TaAl2 (space group P6222), at 10 GPa | r2SCAN (remark: without LO-TO splitting) | ω_max(Γ) 387 cm-1
vanadium lead oxide (VPbO2) (space group No. 166), -2% uniaxial strain along [11-20] | SevenNet-l3i5 (machine-learned potential) (remark: without LO-TO splitting) | ω_max(Γ) 480 cm-1
nickel antimonide (Ni5Sb) (space group No. 65) | HSE06 (remark: without LO-TO splitting) | ω_max(Γ) 269 cm-1
Zn5S2SeTe2 (space group R3m), +1.5% uniaxial strain along [1-100] | r2SCAN (remark: without LO-TO splitting) | ω_max(Γ) 326 cm-1